Simulation summary

layered hexagonal ZnO, held flat (relaxed lattice, no epitaxial constraint) was studied in r2SCAN (remark: not checked against measurements), where its relative energy (wurtzite phase = 0) equals 118.8 meV per formula unit.
Within HSE06 on r2SCAN geometries, an H on metal at an O vacancy holding one H (charge +1) in non-crystalline Ga2O3 (remark: such values missed their lab check, which had only other elements; a learned potential made the glass; some sites include a lasting rearrangement of the glass) is found to have a mean magnitude of the ²H quadrupolar coupling constant C_Q over 12 sites of 0.075 MHz, a smallest ²H NMR quadrupolar coupling magnitude C_Q in a set of 12 sites of 0.051 MHz, an unsigned quadrupolar coupling C_Q of the ²H nucleus, greatest value among 12 sites of 0.086 MHz, a SD (1σ) of abs(C_Q) for ²H over 12 sites of 0.010 MHz, a size of the quadrupole coupling C_Q of ²H (mean over the 4 sites where it's bonded to 1 Ga) of 0.077 MHz and a size of the quadrupole coupling C_Q of ²H (mean over the 7 sites where it's bonded to 2 Ga) of 0.075 MHz.
the electron-impact fragmentation of BH3(PH3) gas into the cation BH2(PH3)⁺ and the atomic anion H⁻ was studied in ωB97M-V//ωB97X-D3(BJ) (remark: not checked against measurements), where its thermodynamic energy threshold E_thr at 0 K equals 9.81 eV.
An In atom (bonded to 6 O at 2.17 to 2.29 Å) in amorphous InZnO_x (In/Zn = 5/1) (defect-free quenched configuration #2) was studied in HSE06 on r2SCAN geometries (remark: such values missed their lab check, which had only other elements; a learned potential made the glass), where its ¹¹⁵In C_Q equals -146 MHz.
Within HSE06, diffusion of interstitial Ta in diamond-cubic Ge (path: the lowest for long-range travel, charge +1) (remark: the same calculation in r2SCAN missed its lab check) is found to have a ΔVm (> 0 if the migration barrier rises under compression) of 16.6 Å3, a minimum ∂Em/∂ε_biax over orientations, (001) plane, tensile strain positive of -118 meV/%, a highest slope of migration energy vs. tensile biaxial strain in the (001) plane among hop orientations of -87 meV/%, a min. dE_m/dε over orientations (uniaxial stress ∥ [110], tensile ε > 0) of -104 meV/% and a max. dE_m/dε over orientations (uniaxial stress ∥ [110], tensile ε > 0) of -11 meV/%.
Within LAK ΔSCF on r2SCAN geometries, an O atom (neighbours In at 2.08 Å (which has 5 O), In at 2.10 Å (5 O), In at 2.16 Å (5 O)) in amorphous In-Ga-Zn-O (In:Ga:Zn = 3:1:2) (defect-free quenched configuration #1) (remark: not checked against measurements; a learned potential made the glass) is found to have an O 1s BE shift vs. mean O BE of the defect-free film of -0.26 eV.
Within r2SCAN, an In atom (bonded to 5 O; to 6 O without the defect; 3.87 Å from the defect) at an O vacancy (charge 0; the missing O was bonded to 3 In; nearest metals In at 1.7 Å, In at 2.0 Å, In at 2.6 Å, Zn at 3.3 Å and In at 3.6 Å) in amorphous In-Ga-Zn-O (In:Ga:Zn = 3:1:1) (remark: not checked against measurements; a learned potential made the glass; with the core hole its sign may differ) is found to have an initial-state chemical shift of the In 1s binding energy from its mean in the defect-free film of 0.19 eV and a ΔEB(In 1s, initial state) with respect to the same site in the defect-free cell of 0.03 eV.
Within RPBE-D3//r2SCAN+rVV10, EtCOOH adsorbed on bare Si(100), with buckled dimers (p(2×2)) (coverage 0.85 × 10¹⁴ cm⁻², molecular state) (remark: the same calculation in r2SCAN+rVV10 missed its lab check) is found to have an adsorption energy (negative if bound) of -1.10 eV.
Within HSE06-D3(BJ)//r2SCAN+rVV10, the reaction O-H* + O-ZrCl3* → (O)2ZrCl2* + HCl (later ligand exchange; following O-H* + ZrCl4 → O-ZrCl3* + HCl; the grafted Zr is bonded to one O and two OH of the surface) on hydroxylated α-Al2O3(0001) with 15.3 bridging OH/nm² (A = 1.37 nm² per surface cell) (remark: not checked against measurements; other bonds change too) is found to have a reaction energy ΔEr to the isolated products of 2.02 eV, a reaction energy with products still adsorbed of 1.21 eV and an energy needed to release the adsorbed product into the gas phase of 0.81 eV.
A Si atom (in Cl4HOSi2; bonded to 3 Cl and Si) of the adsorbed product of the step O-Si(SiCl3)Cl2* + H2O → O-Si(SiCl3)Cl(OH)* + HCl (earlier: Si2Cl6 binds at O-H and loses Cl as HCl; SiCl3 = trichlorosilyl) on amorphous SiO2 with 4.1 OH per nm² (coverage 0.69 per nm²) was studied in r2SCAN+rVV10 (remark: one small patch, and a learned potential made the glass; the surface is metastable, as it has a lower form; the product may have lower forms), where its minimum bond distance r_min(Si–Cl) equals 2.03 angstrom, its Si-Cl bond length (max) equals 2.07 angstrom, its bonded Si–Si distance equals 2.33 angstrom and its height along the surface normal, measured from the adsorbate-free slab's topmost heavy atom equals 1.2 angstrom.
TiO2:Gd,H (rutile, 1 Gd_Ti + 1 H_i in 8 f.u.) (space group P1, lowest-energy configuration sampled, fully relaxed at zero pressure, a ≤ b in the parent rutile frame) was studied in PBEsol (remark: the same calculation in PBEsol on the r2SCAN+rVV10 structure missed its lab check), where its high-frequency dielectric constant along a equals 6.06, its ε^∞_bb equals 6.07 and its high-frequency relative permittivity parallel to the c axis equals 6.90.
Within r2SCAN+rVV10, the etch reaction YF3(s) + PMe3(g) → YF3(PMe3)(g) of bulk YF3 crystal [Pnma] is found to have a ΔE_overall per atom removed of 3.56 eV.